{"formula": "the gas-phase protolysis Rh(hfac)(CO)2 + HCl → RhCl(CO)2 + Hhfac", "case": "Hhfac: hexafluoroacetylacetone (enol), hfac: hexafluoroacetylacetonate", "xc": "ωB97X-D3(BJ)", "new Rh–Cl bond length in the first product [angstrom]": 2.24, "first-product Mayer bond order for the newly created Rh–Cl bond": 0.84, "Hirshfeld charge of Rh in the first product [e]": 0.27, "H-O bond length in the second product (bond formed by the reaction) [angstrom]": 0.99, "Mayer bond index for the H-O bond formed in the second product": 0.88}